Computed values

Q: What does r2SCAN+rVV10 give for PdF2 [P21/c]?
A: The field gradient Vzz (F) is -14.4 ×10²¹ V/m² and the field gradient's asymmetry (F) is 0.93.